crystal; space group; case; method; remark; calculated energy gap [eV]; experimental value
ordered In₀.₂₅Al₀.₇₅P₀.₅Sb₀.₂₅As₀.₂₅; No. 8; -; optPBE-vdW; -; 0.9; -
NbRu₂Li; No. 225; -; PBEsol+DMFT; -; 0.0; -
C₆H₁₁NO₂; No. 33; at 8 GPa; M06-SX; -; 6.7; -
AuPb; No. 194; on the lattice of AuSn; DFT (r2SCAN); -; 0.0; -
Cu4AgAl; C2/m; -; DFT-PBEsol; -; 0.0; -
NiGeO₃; No. 155; -; DD-r2SCANH; -; 3.6; -
In₂Al₂BP₅; No. 8; -2.4% biaxial strain in the (010) plane; evGW0@r2SCAN; -; 1.4; -
Pb₃CdSe₄; No. 139; at 4 GPa; DFT (r2SCAN); doubtful: the gap is so narrow that the bands may be crossed or inverted; 0.1; -
BN; No. 42; +3% shear strain between [100] and [010]; N12-SX; -; 4.7; unstrained BN (hexagonal, P63/mmc): band gap 6.4 eV (approximate)
TaNb₂Mo₈; No. 12; +2% biaxial strain in the (001) plane; HISS+SOC; -; 0.0; -
Ag₂CuS₂; No. 14; at 16 GPa; DFT-PBEsol; -; 0.0; -
CsK2MnSe4; I-42m; spins up-up-down; hybrid DFT (HSE06); -; 1.5; -